Formula	Symmetry	Functional	Remark	Energy relative to the composition-weighted average of Zn2NF and Zn2NH in their I41/amd forms [meV atom⁻¹]
orthorhombic Zn8N4HF3	C222	HSE06	doubtful: the cell and its end members may not have kept one structure	-3.992
orthorhombic Zn4N2HF	F222	r2SCANh	doubtful: it includes the strain energy of another functional's geometry	9.633